Calculated properties

With DFT-r2SCAN, we obtain for Ni3CuO (Pm-3m) a formation energy from the elements of -0.15 eV/atom. With r2SCAN+rVV10, we obtain for monoclinic LiPbI₃ (#11) a formation energy from the elements of -0.97 eV/atom. Calculations on monoclinic YIrGa₃ (#11) with DFT-r2SCAN yield a formation energy from the elements of -0.67 eV/atom. With DFT-r2SCAN, we obtain for Sr8Mn3N8 (C2/m) a formation energy from the elements of -0.85 eV/atom. With DFT-r2SCAN, we obtain for orthorhombic V₆MnRu (#38) a formation energy from the elements of -0.20 eV/atom. Calculations on monoclinic Ba₈RuAg₂ (#12) with r2SCAN+rVV10 yield a formation energy from the elements of 0.00 eV/atom. With r2SCAN+rVV10, we obtain for monoclinic Tl₃CeMn₂Se₆ (#12) a formation energy from the elements of -0.94 eV/atom. Calculations on Rh4Pt5Zn (P4/mmm) with DFT-r2SCAN yield a formation energy from the elements of -0.13 eV/atom.